First-principles data

compound & space group & case & method & surface energy σ [J/m^2] \\
\hline
YScO₃ & R3̄ & (101̄1)-oriented surface, top layer O, then Sc & r²SCAN & 1.57 \\
cubic YOF & F4̄3m & (110)-oriented surface, top layer half a layer of YOF, then YOF & r²SCAN & 1.01 \\
Ca5Si4 & C2/m & (001) surface, ending in half a plane of Ca over CaSi & r²SCAN & 0.79 \\
tetragonal CsAuI₃ perovskite & I4/mmm & (001)-oriented surface, top layer half a layer of Cs, then I & r²SCAN+rVV10 & 0.24 \\